DFT results

HfRu2FeC (P2/m), Nb substituting for Hf (NbHf), substituted fraction x = 1/6; DFT-PBEsol; D(E) averaged from about 0.4 eV below to about 0.4 eV above EF 0.483 states/eV per atom
Ba2In3Ga4Sn (P-4m2); DFT-PBEsol; D(E) averaged from about 0.4 eV below to about 0.4 eV above EF 0.338 states/eV per atom
NbW3S6Se2 (P3m1), neutral Nb monovacancy (VNb), 48 atoms/cell; optB88-vdW; D(E) averaged from about 0.4 eV below to about 0.4 eV above EF 0.144 states/eV per atom
CrB-type YSi (Cmcm); r2SCAN+D3(BJ); D(E) averaged from about 0.4 eV below to about 0.4 eV above EF 0.489 states/eV per atom
Y2Pd4GaSn3 (C222), Pt substituting for Pd (site 2 of 3), 1 in 12; MS-B86bl; D(E) averaged from about 0.4 eV below to about 0.4 eV above EF 0.492 states/eV per atom
YSc2N3 (P-3m1), neutral N monovacancy (VN) (next to 6 Sc), 24 atoms/cell; DFT-r2SCAN; D(E) averaged from about 0.4 eV below to about 0.4 eV above EF 0.128 states/eV per atom
Ba3Ru2NiO9 (P-3m1); DFT-HSE06 (remark: not the ground state); D(E) averaged from about 0.4 eV below to about 0.4 eV above EF 0.000 states/eV per atom; maximum atom-resolved spin moment 1.779 Bohr magnetons
Nb3N (Pnma); DFT-HSE06; D(E) averaged from about 0.4 eV below to about 0.4 eV above EF 0.330 states/eV per atom
Sc4IrAu2In (C2/m); optB88-vdW; D(E) averaged from about 0.4 eV below to about 0.4 eV above EF 0.671 states/eV per atom
ZrNiCuAl (F-43m), Pb substituting for Al (PbAl), substituted fraction x = 1/8; r2SCAN+rVV10+SOC; D(E) averaged from about 0.4 eV below to about 0.4 eV above EF 0.389 states/eV per atom
Rh2Sn (Pnma); DFT-PBEsol; D(E) averaged from about 0.4 eV below to about 0.4 eV above EF 0.723 states/eV per atom
NbCo2 (Fd-3m), Ru substituting for Nb, 1 in 8; DFT-HSE06 (remark: doubtful: the cells may be in different spin or electronic states, so their differences needn't come from the stated change); D(E) averaged from about 0.4 eV below to about 0.4 eV above EF 0.464 states/eV per atom; total magnetization of the cell 35.17 Bohr magnetons